crystal	space group	system	theory	remark	result
Mg2CdSnSe4	Pmm2	lattice parameters set to Mg2PbSnSe4 values	LDA	-	theoretical electronic band gap 0.00 eV
CaSnSb2O8	Cmmm	-	r2SCAN	-	harmonic mean of the directional hole effective masses 1.671 m₀
Sc6Ru4FeCo	P4/mmm	+3% uniaxial deformation along [100]	CHGNet 0.3.0 (machine-learned potential)	-	V/N 16.3 Å3/atom
WMoS3Se	-	sheet	revTPSS	-	theoretical direct band gap 1.683 eV
PbMn2F6	P-31m	on the lattice of PbCo2F6	MS-PBEl	-	total magnetic moment per atom 1.11 Bohr magnetons per atom
CoPt3Ni4	P4/mmm	-	PBEsol+DMFT	-	theoretical electronic band gap 0.00 eV
Mo4IrRhNi2	P4/mmm	-	r2SCAN	-	V/N 13.8 Å3/atom
C2N4O4Te3	C2/c	-2.4% uniaxial deformation along [010]	rVV10	-	ΔE vs. the undeformed cell 1.996 meV atom⁻¹; uniaxial normal stress (compression negative) -1.583 GPa
C8H18P2O4	C2/m	-	rVV10	-	theoretical direct band gap 3.982 eV
CaF2	Fm-3m	-3% (110) biaxial strain	LDA	-	average electron effective mass 0.55 m₀
LiSb3O4Br2	Amm2	-	HSE06	-	V/N 17.6 Å3/atom
IrPtCu2Al2	Fmm2	-	PBEsol	-	mean density of states in a window of roughly ±0.2 eV centred on EF 0.506 states/eV per atom
C26H12Te8	P-1	-	HSE06+D3(BJ)	-	theoretical direct band gap 1.891 eV
Ca2CdSeO6	Fm-3m	-	BEEF-vdW	doubtful: the cell is unstable against strain in DFT	elastic constant C11 230.9 GPa; elastic constant C12 68.87 GPa; elastic constant C44 -65.11 GPa
GeS2	P3121	-	HSE06	-	theoretical direct band gap 3.157 eV; harmonic mean of the directional hole effective masses 1.207 m₀
K2TiFCl4	P4/mmm	-	OFR2	-	total magnetic moment per atom 0.12 Bohr magnetons per atom
AgNi2VS4	P-42m	+2% (001) biaxial strain	HSE06	doubtful	theoretical electronic band gap 1.23 eV
BaCr2O5	Pmmn	+3% uniaxial deformation along [001]	r2SCAN+rVV10	-	total magnetic moment per atom 0.00 Bohr magnetons per atom
zinc blende GaSb	F-43m	-2.4% (001) biaxial strain	PET-OMAD-S (machine-learned potential)	-	ΔE vs. the undeformed cell 7.657 meV atom⁻¹; ⟨σ∥⟩ (tension positive) -1.846 GPa
Pd3ZnO6	Cmmm	-0.5% uniaxial deformation along [010]	r2SCAN	-	theoretical direct band gap 0.359 eV
CsCuF6	R-3	-	RS-DDH	-	theoretical electronic band gap 4.79 eV
Cu7Ag	P-6m2	-	OFR2	-	mean density of states in a window of roughly ±0.2 eV centred on EF 0.350 states/eV per atom
Hf2Ti2SSe7	P3m1	-	rev-vdW-DF2	-	theoretical electronic band gap 0.00 eV
TiMo4Al	C2/m	+1.5% uniaxial deformation along [001]	LDA	-	mean density of states in a window of roughly ±0.2 eV centred on EF 0.834 states/eV per atom